Crystal & System & Theory & Remark & Thermochemical threshold energy at 0 K [eV] \\
\hline
the gas-phase ion-pair formation e⁻ + MoBr2(CO)4 → MoBr(CO)4⁺ + Br⁻ + e⁻ & - & B2GP-PLYP-D3(BJ)//ωB97X-D3(BJ) & not checked against measurements; a ground state's spin is unsure & 7.18 \\
the gas-phase dissociative ionization e⁻ + AlH2(nBu) → AlH(nBu)⁺ + H + 2 e⁻ & - & r2SCAN-D4//ωB97X-D3(BJ) & not checked against measurements & 9.48 \\
gas-phase dissociative electron attachment e⁻ + GeMe3(OSiMe3) → GeMe2(OSiMe3) + CH3⁻ & - & PBE0-D3(BJ)//ωB97X-D3(BJ) & not checked against measurements & 3.42 \\
dissociative electron capture by Hf(SH)3 in the gas phase giving Hf(SH)2 + SH⁻ & - & B2GP-PLYP-D3(BJ)//ωB97X-D3(BJ) & not checked against measurements & 1.72 \\
TaF4(CO) + F⁻ channel of DEA to gaseous TaF5(CO) & - & B2GP-PLYP-D3(BJ)//ωB97X-D3(BJ) & not checked against measurements & 2.66 \\
BO + Br⁻ channel of DEA to gaseous BOBr & - & PBE0-D3(BJ)//ωB97X-D3(BJ) & not checked against measurements & 1.15 \\
gas-phase dissociative ionization e⁻ + GeH(OMe)3 → GeH(OMe)2 + OCH3⁺ (rearranged) + 2 e⁻ & - & ωB97M-V//ωB97X-D3(BJ) & not checked against measurements & 11.00 \\
the gas-phase dissociative ionization e⁻ + Ru(allyl)Cl(CO)3 → RuCl(CO)3 + allyl⁺ + 2 e⁻ & - & ωB97M-V//ωB97X-D3(BJ) & not checked against measurements & 10.57 \\
gas-phase ion-pair formation e⁻ + Si(OEt)2 → Si(OEt)⁺ + OEt⁻ + e⁻ & - & B2GP-PLYP-D3(BJ)//ωB97X-D3(BJ) & not checked against measurements & 9.17 \\
ionizing collision of an electron with a free AlOCl2 molecule producing AlCl2 + O⁺ + 2e & - & ωB97M-V//ωB97X-D3(BJ) & not checked against measurements; unsure, as CCSD(T) disagrees & 18.43 \\
gas-phase dissociative ionization e⁻ + AlH(OEt) → Al(OEt) + H⁺ + 2 e⁻ & - & PBE0-D3(BJ)//ωB97X-D3(BJ) & not checked against measurements & 15.12 \\
gas-phase dissociative ionization e⁻ + GaMe2(NH3) → GaMe2⁺ + NH3 + 2 e⁻ & - & B2GP-PLYP-D3(BJ)//ωB97X-D3(BJ) & not checked against measurements & 6.42 \\
InCl2(OH2) + Cl⁻ channel of DEA to gaseous InCl3(OH2) & - & r2SCAN-D4//ωB97X-D3(BJ) & not checked against measurements & 0.20 \\
reaction GeH3(CH=CH2)(g) + e⁻ → GeH3⁻(g) + C2H3(g) & - & ωB97M-V//ωB97X-D3(BJ) & not checked against measurements & 1.99 \\
gas-phase dissociative ionization e⁻ + Rh(hfac)(C2H4) → Rh(hfac)⁺ + C2H4 + 2 e⁻ & hfac: hexafluoroacetylacetonato & ωB97M-V//ωB97X-D3(BJ) & not checked against measurements & 9.82 \\
InH2 + Br⁻ channel of DEA to gaseous InH2Br & - & B2GP-PLYP-D3(BJ)//ωB97X-D3(BJ) & not checked against measurements & 0.45 \\
ionizing collision of an electron with a free TiF2Cl molecule producing TiF2 + Cl⁺ + 2e & - & ωB97M-V//ωB97X-D3(BJ) & not checked against measurements & 17.74 \\
gas-phase ion-pair formation e⁻ + MoCl4(NEt2) → MoCl3(NEt2)⁺ + Cl⁻ + e⁻ & - & r2SCAN-D4//ωB97X-D3(BJ) & not checked against measurements & 6.13 \\
ionizing collision of an electron with a free OsO4 molecule producing OsO3 + O⁺ + 2e & - & CCSD(T)//ωB97X-D3(BJ) & not checked against measurements; some of this molecule's thresholds have a large triples correction & 17.94 \\
gas-phase ion-pair formation e⁻ + AlH2(nBu) → AlH2⁻ + nBu⁺ (rearranged) + e⁻ & - & CCSD(T)//ωB97X-D3(BJ) & not checked against measurements & 9.35 \\
electron-induced dipolar dissociation of gaseous SnF4(OH2) into F⁻ and SnF3(OH2)⁺ & - & B2GP-PLYP-D3(BJ)//ωB97X-D3(BJ) & not checked against measurements & 9.59 \\
dissociative electron ionisation of an isolated ZrFCl molecule into ZrF⁺, atomic chlorine and 2 outgoing electrons & - & CCSD(T)//ωB97X-D3(BJ) & not checked against measurements & 11.90 \\
gas-phase ion-pair formation e⁻ + GaMe2Cl → GaMeCl⁺ + CH3⁻ + e⁻ & - & PBE0-D3(BJ)//ωB97X-D3(BJ) & not checked against measurements & 10.16 \\
gas-phase dissociative electron attachment e⁻ + SiEtF3 → SiEtF2⁻ + F & - & r2SCAN-D4//ωB97X-D3(BJ) & not checked against measurements & 5.47 \\